First-principles data

Q: What does DFT-r2SCAN give for trigonal CoNi (space group P-3m1) (remark: metallic, and in good metals electrons carry most of the heat)?
A: The bulk over shear modulus is 2.10, the longitudinal sound speed is 6.24 km/s, the transverse sound speed is 3.37 km/s, the mean sound speed is 3.76 km/s, the Debye temperature is 510 K and the minimum lattice thermal conductivity is 1.5 W/(m K).

Q: What does DFT-r2SCAN give for orthorhombic Li4Si2H (space group Cmmm) (remark: metallic, and in good metals electrons carry most of the heat)?
A: The bulk over shear modulus is 1.00, the longitudinal sound speed is 8.04 km/s, the transverse sound speed is 5.27 km/s, the mean sound speed is 5.77 km/s, the Debye temperature is 731 K and the minimum lattice thermal conductivity is 1.9 W/(m K).

Task: estimate the DFT-r2SCAN result for ilmenite cadmium titanium oxide (space group R-3).
Answer: bulk over shear modulus 3.02, longitudinal sound speed 6.49 km/s, transverse sound speed 3.11 km/s, mean sound speed 3.50 km/s, Debye temperature 457 K and minimum lattice thermal conductivity 1.4 W/(m K)
Experimentally, CdTiO3 (R-3) has a longitudinal speed of sound of 6.49 km/s (ilmenite structure, polycrystal) and a transverse speed of sound of 3.23 km/s (ilmenite structure, polycrystal).

Task: estimate the r²SCAN+rVV10 result for ScSbTe (space group Pnma).
Answer: bulk over shear modulus 1.71, longitudinal sound speed 4.36 km/s, transverse sound speed 2.50 km/s, mean sound speed 2.77 km/s, Debye temperature 282 K and minimum lattice thermal conductivity 0.61 W/(m K)